{"compound": "α-Al₂O₃", "space_group": "R-3c", "system": "La(Al)–v(O) pair, charge +1, spin 1/2, about C1 symmetry, nucleus: La with 10 O at 2.15 to 3.00 Å, part of the defect, 2.99 Å from the atom with the most spin", "method": "HSE06", "remark": "the isotropic part lacks core polarization", "principal ¹³⁹La hyperfine value (smallest in size) [MHz]": 470, "principal ¹³⁹La hyperfine value (middle in size) [MHz]": 473, "principal ¹³⁹La hyperfine value (largest in size) [MHz]": 699}